Formula & Symmetry & System & Functional & Remark & Result \\
\hline
NiCo2Ir & - & film with its surfaces parallel to the (11-20) planes, about 8 Å thick, with Rh for the outermost Co & HSE06 & doubtful & electron work function 4.50 eV \\
InCuAgAu & P3m1, trigonal & (11-20) surface plane, 4.5 Å film & PBEsol & - & electron work function 4.66 eV \\
Ge5Si4C & Cm & neutral Si interstitial, 30-atom cell, from the pure elements & PBEsol & doubtful: a reported test of magnetic order or of stability may not show what is said of it & defect formation enthalpy ΔH_f -1.34 eV \\
beta-CaB2H8 & P42/m, tetragonal & substitutional Ba impurity at the Ca site (Ba_Ca), 1 in 4 & PET-MAD-S 1.6 (machine-learned potential) & - & substitution energy -0.40 eV \\